Computed values

HfTaB2 [#38] / DFT-r2SCAN / rigidity modulus: 197 GPa / elastic modulus (E): 467 GPa / Poisson's ratio σ: 0.18 / volumetric mass density: 13.2 g cm⁻³ / bulk modulus of elasticity: 243 GPa / universal anisotropy index A^U: 0.20
Y2Pt4AlSi3 [P-4m2] / DFT-r2SCAN / rigidity modulus: 40.8 GPa / elastic modulus (E): 113 GPa / Poisson's ratio σ: 0.38 / volumetric mass density: 10.2 g cm⁻³ / bulk modulus of elasticity: 159 GPa / universal anisotropy index A^U: 3.0
V2NiRu [#123] / DFT-r2SCAN / rigidity modulus: 80.4 GPa / elastic modulus (E): 215 GPa / Poisson's ratio σ: 0.34 / volumetric mass density: 8.63 g cm⁻³ / bulk modulus of elasticity: 215 GPa / universal anisotropy index A^U: 1.6
K2NiPd2O6 [#12] / r²SCAN+U / rigidity modulus: 47.8 GPa / elastic modulus (E): 123 GPa / Poisson's ratio σ: 0.29 / volumetric mass density: 5.02 g cm⁻³ / bulk modulus of elasticity: 92.1 GPa / universal anisotropy index A^U: 1.3
SrCd2P2 [P-3m1] / DFT-r2SCAN / rigidity modulus: 37.2 GPa / elastic modulus (E): 92.2 GPa / Poisson's ratio σ: 0.24 / volumetric mass density: 5.18 g cm⁻³ / bulk modulus of elasticity: 58.9 GPa / universal anisotropy index A^U: 0.09
InRhF6 [#148] / DFT-r2SCAN / rigidity modulus: 28.1 GPa / elastic modulus (E): 68.4 GPa / Poisson's ratio σ: 0.22 / volumetric mass density: 5.27 g cm⁻³ / bulk modulus of elasticity: 36.8 GPa / universal anisotropy index A^U: 3.4
Hf2S3 [#148] / DFT-r2SCAN / rigidity modulus: 54.8 GPa / elastic modulus (E): 136 GPa / Poisson's ratio σ: 0.24 / volumetric mass density: 7.42 g cm⁻³ / bulk modulus of elasticity: 87.8 GPa / universal anisotropy index A^U: 0.24
CuSc2B4O10 [P21/c] / DFT-r2SCAN / rigidity modulus: 124 GPa / elastic modulus (E): 308 GPa / Poisson's ratio σ: 0.25 / volumetric mass density: 4.15 g cm⁻³ / bulk modulus of elasticity: 200 GPa / universal anisotropy index A^U: 0.21
Sc3Zr2In [#26] / DFT-r2SCAN / rigidity modulus: 39.1 GPa / elastic modulus (E): 99.7 GPa / Poisson's ratio σ: 0.28 / volumetric mass density: 5.09 g cm⁻³ / bulk modulus of elasticity: 74.2 GPa / universal anisotropy index A^U: 0.18
Ba8PdAu2 [#12] / DFT-r2SCAN / rigidity modulus: 6.5 GPa / elastic modulus (E): 17.1 GPa / Poisson's ratio σ: 0.31 / volumetric mass density: 4.92 g cm⁻³ / bulk modulus of elasticity: 15.1 GPa / universal anisotropy index A^U: 0.63
Mg6IrPt2 [P-3m1] / DFT-r2SCAN / rigidity modulus: 30.3 GPa / elastic modulus (E): 81.3 GPa / Poisson's ratio σ: 0.34 / volumetric mass density: 8.01 g cm⁻³ / bulk modulus of elasticity: 85.9 GPa / universal anisotropy index A^U: 5.8
matsubaraite (Sr4Ti5Si4O22) [#12] / DFT-r2SCAN / rigidity modulus: 64.3 GPa / elastic modulus (E): 168 GPa / Poisson's ratio σ: 0.30 / volumetric mass density: 4.11 g cm⁻³ / bulk modulus of elasticity: 139 GPa / universal anisotropy index A^U: 0.67
Zr3SiC2 [P63/mmc] / DFT-r2SCAN / rigidity modulus: 121 GPa / elastic modulus (E): 296 GPa / Poisson's ratio σ: 0.22 / volumetric mass density: 5.93 g cm⁻³ / bulk modulus of elasticity: 175 GPa / universal anisotropy index A^U: 0.04
Nb3GaN [#63] / DFT-r2SCAN / rigidity modulus: 101 GPa / elastic modulus (E): 263 GPa / Poisson's ratio σ: 0.30 / volumetric mass density: 8.29 g cm⁻³ / bulk modulus of elasticity: 219 GPa / universal anisotropy index A^U: 0.57
CaAg2SiS4 [I222] / DFT-r2SCAN / rigidity modulus: 14.2 GPa / elastic modulus (E): 38.8 GPa / Poisson's ratio σ: 0.37 / volumetric mass density: 4.03 g cm⁻³ / bulk modulus of elasticity: 44.9 GPa / universal anisotropy index A^U: 0.81
Sr2InTaO6 [#225] / DFT-r2SCAN / rigidity modulus: 86.6 GPa / elastic modulus (E): 221 GPa / Poisson's ratio σ: 0.28 / volumetric mass density: 6.90 g cm⁻³ / bulk modulus of elasticity: 166 GPa / universal anisotropy index A^U: 0.16
alpha-HIO3 / r²SCAN+rVV10 / rigidity modulus: 21.2 GPa / elastic modulus (E): 51.3 GPa / Poisson's ratio σ: 0.21 / volumetric mass density: 4.89 g cm⁻³ / bulk modulus of elasticity: 28.4 GPa / universal anisotropy index A^U: 0.36 [experiment: density 4.63 g/cm³ (α)]
TiAuZnAl [#47] / DFT-r2SCAN / rigidity modulus: 64.5 GPa / elastic modulus (E): 166 GPa / Poisson's ratio σ: 0.29 / volumetric mass density: 8.96 g cm⁻³ / bulk modulus of elasticity: 128 GPa / universal anisotropy index A^U: 0.46
Ti2CuGa [#123] / DFT-r2SCAN / rigidity modulus: 65.6 GPa / elastic modulus (E): 169 GPa / Poisson's ratio σ: 0.28 / volumetric mass density: 6.37 g cm⁻³ / bulk modulus of elasticity: 130 GPa / universal anisotropy index A^U: 1.3
LaCuGa2 [Cmmm] / DFT-r2SCAN / rigidity modulus: 46.8 GPa / elastic modulus (E): 118 GPa / Poisson's ratio σ: 0.26 / volumetric mass density: 6.96 g cm⁻³ / bulk modulus of elasticity: 82.1 GPa / universal anisotropy index A^U: 0.45
Rb2TiSe2S [#2] / r²SCAN+rVV10 / rigidity modulus: 7.8 GPa / elastic modulus (E): 20.4 GPa / Poisson's ratio σ: 0.31 / volumetric mass density: 3.41 g cm⁻³ / bulk modulus of elasticity: 17.7 GPa / universal anisotropy index A^U: 2.5
NaMg3(HAsO4)2(AsO4) [#15] / DFT-r2SCAN / rigidity modulus: 50.3 GPa / elastic modulus (E): 129 GPa / Poisson's ratio σ: 0.28 / volumetric mass density: 3.72 g cm⁻³ / bulk modulus of elasticity: 98.0 GPa / universal anisotropy index A^U: 0.36
MgPd3Ag [#15] / DFT-r2SCAN / rigidity modulus: 44.2 GPa / elastic modulus (E): 120 GPa / Poisson's ratio σ: 0.35 / volumetric mass density: 9.59 g cm⁻³ / bulk modulus of elasticity: 134 GPa / universal anisotropy index A^U: 1.5
BaPd2Ga [R-3m] / DFT-r2SCAN / rigidity modulus: 19.5 GPa / elastic modulus (E): 52.8 GPa / Poisson's ratio σ: 0.35 / volumetric mass density: 7.38 g cm⁻³ / bulk modulus of elasticity: 58.5 GPa / universal anisotropy index A^U: 0.63
TiTaWMo [#216] / DFT-r2SCAN / rigidity modulus: 54.5 GPa / elastic modulus (E): 151 GPa / Poisson's ratio σ: 0.38 / volumetric mass density: 13 g cm⁻³ / bulk modulus of elasticity: 218 GPa / universal anisotropy index A^U: 0.11
La2CoRuO6 [#14] / r²SCAN+U / rigidity modulus: 53.9 GPa / elastic modulus (E): 146 GPa / Poisson's ratio σ: 0.35 / volumetric mass density: 7.08 g cm⁻³ / bulk modulus of elasticity: 165 GPa / universal anisotropy index A^U: 0.48
ZnNiP2O7 [#2] / r²SCAN+U / rigidity modulus: 59.2 GPa / elastic modulus (E): 146 GPa / Poisson's ratio σ: 0.23 / volumetric mass density: 4.24 g cm⁻³ / bulk modulus of elasticity: 78.9 GPa / universal anisotropy index A^U: 0.91
YSc4In15 [#123] / DFT-r2SCAN / rigidity modulus: 25.2 GPa / elastic modulus (E): 66.8 GPa / Poisson's ratio σ: 0.32 / volumetric mass density: 7.17 g cm⁻³ / bulk modulus of elasticity: 63.5 GPa / universal anisotropy index A^U: 0.05
Ba4In2Se2S5 [#127] / r²SCAN+rVV10 / rigidity modulus: 19.0 GPa / elastic modulus (E): 49.1 GPa / Poisson's ratio σ: 0.29 / volumetric mass density: 4.92 g cm⁻³ / bulk modulus of elasticity: 38.4 GPa / universal anisotropy index A^U: 0.39
K2NaFeO3 [Cmme] / r²SCAN+U / rigidity modulus: 27.8 GPa / elastic modulus (E): 72.0 GPa / Poisson's ratio σ: 0.30 / volumetric mass density: 2.99 g cm⁻³ / bulk modulus of elasticity: 58.4 GPa / universal anisotropy index A^U: 0.51
Ba3Ag3In8 [#71] / DFT-r2SCAN / rigidity modulus: 23.4 GPa / elastic modulus (E): 59.2 GPa / Poisson's ratio σ: 0.26 / volumetric mass density: 7.04 g cm⁻³ / bulk modulus of elasticity: 41.6 GPa / universal anisotropy index A^U: 0.69
HfIr2Pd [#123] / DFT-r2SCAN / rigidity modulus: 143 GPa / elastic modulus (E): 364 GPa / Poisson's ratio σ: 0.27 / volumetric mass density: 18 g cm⁻³ / bulk modulus of elasticity: 263 GPa / universal anisotropy index A^U: 0.41